DFT results

[r²SCAN on HSE06 geometries] α-quartz SiO2 (P3221, trigonal), zirconium-for-silicon substitution neighboring a gallium-for-silicon substitution, charge 0, spin 1/2, about C1 symmetry, nucleus: O with 1 Ga at 1.93 Å and 1 Zr at 2.05 Å, with the most spin (remark: HSE06, which gave the structure, may spread the hole too far): ¹⁷O CQ = -12.1 MHz, net unpaired spin inside the atomic Voronoi polyhedron = 0.721 electrons
[r²SCAN on HSE06 geometries] alpha-Al2O3 (R-3c), Hf on Al's site next to Mg on Al's site, charge -1, spin 1/2, about C3 symmetry, nucleus: O with 2 Al at 1.82 Å, 1 Mg at 2.13 Å and 1 Hf at 2.14 Å, 2.14 Å from the atom with the most spin, mean of 3 alike: ¹⁷O CQ = -2.77 MHz, net unpaired spin inside the atomic Voronoi polyhedron = 0.029 electrons
[r²SCAN on HSE06 geometries] m-HfO2, sulfur-for-oxygen substitution neighboring a lutetium-for-hafnium substitution, charge 0, spin 1/2, on the O site with 3 Hf at a mean 2.08 Å, about C1 symmetry, nucleus: O with 3 Hf at 2.08 to 2.15 Å, 2.57 Å from the atom with the most spin (remark: this charge is never the stable one): ¹⁷O CQ = -1.23 MHz, net unpaired spin inside the atomic Voronoi polyhedron = 0.033 electrons
[r²SCAN on HSE06 geometries] monoclinic ZrO2, strontium-for-zirconium substitution neighboring a carbon-for-oxygen substitution, charge +1, spin 1/2, on the O site with 3 Zr at a mean 2.09 Å, about C1 symmetry, nucleus: O with 4 Zr at 2.13 to 2.28 Å, 3.09 Å from the atom with the most spin (remark: this charge is never the stable one): ¹⁷O CQ = 0.39 MHz, net unpaired spin inside the atomic Voronoi polyhedron = 0.032 electrons